[r2SCAN+rVV10] Sn(100) on Mo2C(111) (ζ-Fe2N structure): work of separation = 2.52 J m-2, adhesion energy W_ad (capped at twice the metal's surface energy) = 1.19 J m-2, contact angle = 0 °, interfacial distance = 1.53 Å
[r2SCAN+rVV10] WB(001)/TaC(100): work of separation = 4.20 J m-2, closest atomic contact across the interface = 2.18 Å, work function of the film minus that of the substrate = 1.00 eV
[r2SCAN+rVV10] film of Ag(111) on BaWO4(001) (remark: this method failed a lab check: a work of adhesion's change between two substrates): work of separation = 0.490 J m-2, adhesion energy W_ad (capped at twice the metal's surface energy) = 0.494 J m-2, contact angle = 127 °
[r2SCAN+rVV10] TaNi3(100)/V3S(101): work of separation = 4.18 J m-2, closest atomic contact across the interface = 2.22 Å, work function of the film minus that of the substrate = 0.656 eV
[r2SCAN+rVV10 with HSE06 band edges] TbTe(100) on top of MgO(100) (remark: this method failed a lab check: a barrier's change between two metals on one substrate; 4f levels left out): E_c − E_F at the interface = 2.35 eV, E_F − E_v at the interface = 4.35 eV
[r2SCAN+rVV10 with HSE06 band edges] R-3m LiRhO2(10-14) on F-43m ZnSe(110): valence band step from the substrate to the film = -0.0793 eV, conduction band step from the substrate to the film = 0.962 eV
[r2SCAN+rVV10 with HSE06 band edges] I4/mmm Dy2O2Te(101) on P63/mmc WSe2(0001), fit 2 (remark: 4f levels left out): valence band step from the substrate to the film = 1.16 eV, conduction band step from the substrate to the film = 1.41 eV
[HSE06 with spin–orbit coupling] GaAs–Al0.4375In0.5625P heterointerface (substrate: GaAs(001)): conduction band step from the first layer to the second layer = 0.217 eV, valence band step from the second layer to the first layer = 0.682 eV, calculated band gap E_g of the first layer = 1.30 eV, calculated band gap E_g of the second layer = 2.20 eV
[a dielectric-dependent hybrid with spin–orbit coupling] PbSn0.5Zr0.5O3–PbSnO3 heterointerface (substrate: KTaO3(001)) (remark: this method failed a lab check: barrier for electrons): conduction band step from the first layer to the second layer = -0.0961 eV
[r2SCAN+rVV10 with HSE06 band edges] Re(0001) on top of cubic SrZrO3(110) (remark: this method failed a lab check: a barrier's change between two metals on one substrate): E_c − E_F at the interface = 0.949 eV, E_F − E_v at the interface = 3.90 eV
[r2SCAN+rVV10 with HSE06 band edges] film of GeS(001) on BaO(100): valence band step from the substrate to the film = 0.921 eV, conduction band step from the substrate to the film = -0.617 eV
[r2SCAN+rVV10] NaBr(100)/KMnF3(100): work of separation = 0.671 J m-2, closest atomic contact across the interface = 2.50 Å, interface dipole = 1.22 eV
[r2SCAN+rVV10 with HSE06 band edges] film of Ba5Sb4(100) on DyNiSb(100) (remark: 4f levels left out): valence band step from the substrate to the film = -0.229 eV, conduction band step from the substrate to the film = 0.0525 eV
[r2SCAN+rVV10] V3Sb(111)/HfS2(0001) (remark: this method failed a lab check: work of separation): work of separation = 1.77 J m-2
[r2SCAN+rVV10] Pmmn Cu3Sn(100) on I-42m Cu2CdGeTe4(110): closest atomic contact across the interface = 2.36 Å, interface dipole = -0.222 eV
[r2SCAN+rVV10] Fm-3m YH2(110) on P-31m Ta2N(10-10): work of separation = 2.71 J m-2, closest atomic contact across the interface = 1.89 Å, work function of the film minus that of the substrate = -2.46 eV
[r2SCAN+rVV10 with HSE06 band edges] Cmc21 Bi2GeO5(100) on P63mc ZnO(11-20): valence band step from the substrate to the film = -0.552 eV, conduction band step from the substrate to the film = 0.458 eV
[r2SCAN+rVV10] bilayer Ta2PdSe6: interfacial normal stiffness = 60.2 GPa/nm, interlayer shear force constant per unit area = 21.9 GPa/nm, vdW gap between facing atomic planes = 2.39 Å
[r2SCAN+rVV10] YB6(111)/Na3P(10-10): closest atomic contact across the interface = 2.03 Å, interface dipole = 2.48 eV
[r2SCAN+rVV10] Pnma PtSi(101) on F-43m NiMnSb(111): work of separation = 3.06 J m-2, closest atomic contact across the interface = 2.32 Å, work function of the film minus that of the substrate = 1.28 eV
[r2SCAN+rVV10] film of Cu(111) on BeO(10−10) (remark: this method failed a lab check: a work of adhesion's change between two substrates): work of separation = 0.680 J m-2, adhesion energy W_ad (capped at twice the metal's surface energy) = 0.683 J m-2, contact angle = 129 °
[HSE06 with spin–orbit coupling] Ga0.875Al0.125N–Ga0.4375Al0.5625N heterointerface (substrate: Al0.6875Ga0.3125N(0001)): conduction band step from the first layer to the second layer = 0.533 eV, calculated band gap E_g of the first layer = 3.56 eV, calculated band gap E_g of the second layer = 4.50 eV
[r2SCAN+rVV10] Ba2ZrO4(001)/hexagonal MoTe2(0001): work of separation = 0.396 J m-2, closest atomic contact across the interface = 3.66 Å, interface dipole = -0.771 eV
[r2SCAN+rVV10] RbNdO2(0001)/WSe2(0001): work of separation = 0.230 J m-2, closest atomic contact across the interface = 3.48 Å, interface dipole = -2.17 eV